First-principles data

## second transition state in the aqueous cleavage of the Si-B bond of Si(OH)3-BH3⁻ (a cluster model of boron-doped silicon) by F⁻, 3 further explicit waters, etchant at 1 mol/L, dissociative path; at this point: 3 H transfers
B3LYP-D4/C-PCM results
remark: continuum solvation is poor at so high a charge
Si-B distance (bond to the leaving group): 2.493 Å
magnitude of the imaginary frequency: 926 cm-1